## K2Hg7 (space group #164), r2SCAN structure
LAK + Boltzmann transport with a constant mean free path results
remark: the same calculation in r2SCAN missed its lab check
apparent charge-carrier density from the modulus of the mean Hall constant at 295 K: 5.60 ×10²² cm⁻³
Hall mobility at 295 K normalized to a 1 nm mean free path: 0.412 cm2/V·s

## WNiP2 (space group #194), r2SCAN structure
PBEsol + Boltzmann transport with a constant mean free path results
remark: the same calculation in r2SCAN missed its lab check
apparent charge-carrier density from the modulus of the mean Hall constant at 295 K: 2.25 ×10²² cm⁻³
Hall mobility at 295 K normalized to a 1 nm mean free path: 1.41 cm2/V·s

## Nb4NiSi (space group P4/mcc), r2SCAN structure
LAK + Boltzmann transport with a constant mean free path results
remark: the same calculation in r2SCAN missed its lab check; so anisotropic that a polycrystal's value can lie far from the mean
apparent charge-carrier density from the modulus of the mean Hall constant at 295 K: 1.93 ×10²² cm⁻³
Hall mobility at 295 K normalized to a 1 nm mean free path: 1.89 cm2/V·s

## CaPdAl (space group Pbcm), r2SCAN structure, axes c < a < b
PBEsol + Boltzmann transport with a constant mean free path results
remark: the same calculation in r2SCAN missed its lab check; so anisotropic that a polycrystal's value can lie far from the mean
apparent charge-carrier density from the modulus of the mean Hall constant at 295 K: 1.49 ×10²² cm⁻³
Hall mobility at 295 K normalized to a 1 nm mean free path: 2.15 cm2/V·s

## Re2SbO6 (space group #15), r2SCAN structure, axes b < c < a
r2SCAN + spin-orbit coupling + Boltzmann transport with a constant mean free path results
remark: the same calculation in r2SCAN missed its lab check; so anisotropic that a polycrystal's value can lie far from the mean
apparent charge-carrier density from the modulus of the mean Hall constant at 295 K: 1.25 ×10²² cm⁻³
Hall mobility at 295 K normalized to a 1 nm mean free path: 1.61 cm2/V·s

## CsCl-type LiPd, r2SCAN structure
r2SCAN + spin-orbit coupling + Boltzmann transport with a constant mean free path results
remark: the same calculation in r2SCAN missed its lab check
apparent charge-carrier density from the modulus of the mean Hall constant at 295 K: 7.23 ×10²² cm⁻³
Hall mobility at 295 K normalized to a 1 nm mean free path: 0.838 cm2/V·s

## K4P3 (space group Cmcm), r2SCAN structure, axes a < b < c
r2SCAN + Boltzmann transport with a constant mean free path results
remark: this method missed its lab check; without dispersion, so weakly bound layers or chains may lie too far apart; so anisotropic that a polycrystal's value can lie far from the mean; numerically unsure, as it hardly conducts in one direction
apparent charge-carrier density from the modulus of the mean Hall constant at 295 K: 0.160 ×10²² cm⁻³

## L21 Ni2VAl, r2SCAN structure
PBEsol + Boltzmann transport with a constant mean free path results
remark: the same calculation in r2SCAN missed its lab check; the lattice has imaginary phonons at 295 K in one or more functionals
apparent charge-carrier density from the modulus of the mean Hall constant at 295 K: 4.57 ×10²² cm⁻³
Hall mobility at 295 K normalized to a 1 nm mean free path: 1.33 cm2/V·s

## YRhGe (space group Pnma), r2SCAN structure, axes b < a < c
PBEsol + Boltzmann transport with a constant mean free path results
remark: the same calculation in r2SCAN missed its lab check
apparent charge-carrier density from the modulus of the mean Hall constant at 295 K: 12.9 ×10²² cm⁻³
Hall mobility at 295 K normalized to a 1 nm mean free path: 0.218 cm2/V·s

## Hf4CuP (space group P4/mcc), r2SCAN structure
PBEsol + Boltzmann transport with a constant mean free path results
remark: the same calculation in r2SCAN missed its lab check
apparent charge-carrier density from the modulus of the mean Hall constant at 295 K: 8.34 ×10²² cm⁻³
Hall mobility at 295 K normalized to a 1 nm mean free path: 0.478 cm2/V·s

## Ni2NbSn (space group #225), r2SCAN structure
HSE06 + Boltzmann transport with a constant mean free path results
remark: the same calculation in r2SCAN missed its lab check; the lattice has imaginary phonons at 295 K in one or more functionals
apparent charge-carrier density from the modulus of the mean Hall constant at 295 K: 2.58 ×10²² cm⁻³
Hall mobility at 295 K normalized to a 1 nm mean free path: 1.97 cm2/V·s

## Zr5Sb3P (space group #193), r2SCAN structure
r2SCAN + Boltzmann transport with a constant mean free path results
remark: this method missed its lab check
apparent charge-carrier density from the modulus of the mean Hall constant at 295 K: 1.07 ×10²² cm⁻³
Hall mobility at 295 K normalized to a 1 nm mean free path: 3.01 cm2/V·s

## HfRe2 (space group #194), r2SCAN structure
LAK + Boltzmann transport with a constant mean free path results
remark: the same calculation in r2SCAN missed its lab check
apparent charge-carrier density from the modulus of the mean Hall constant at 295 K: 10.5 ×10²² cm⁻³
Hall mobility at 295 K normalized to a 1 nm mean free path: 0.488 cm2/V·s

## La2Ni5C3 (space group P4/mbm), r2SCAN structure
r2SCAN + spin-orbit coupling + Boltzmann transport with a constant mean free path results
remark: the same calculation in r2SCAN missed its lab check
apparent charge-carrier density from the modulus of the mean Hall constant at 295 K: 0.157 ×10²² cm⁻³
Hall mobility at 295 K normalized to a 1 nm mean free path: 4.65 cm2/V·s

## CsC8 (space group P6/mmm), r2SCAN structure
r2SCAN + spin-orbit coupling + Boltzmann transport with a constant mean free path results
remark: the same calculation in r2SCAN missed its lab check; so anisotropic that a polycrystal's value can lie far from the mean
apparent charge-carrier density from the modulus of the mean Hall constant at 295 K: 1.22 ×10²² cm⁻³
Hall mobility at 295 K normalized to a 1 nm mean free path: 2.31 cm2/V·s

## YMgAg (space group #189), r2SCAN structure
r2SCAN + Boltzmann transport with a constant mean free path results
remark: this method missed its lab check; so anisotropic that a polycrystal's value can lie far from the mean
apparent charge-carrier density from the modulus of the mean Hall constant at 295 K: 2.19 ×10²² cm⁻³
Hall mobility at 295 K normalized to a 1 nm mean free path: 1.92 cm2/V·s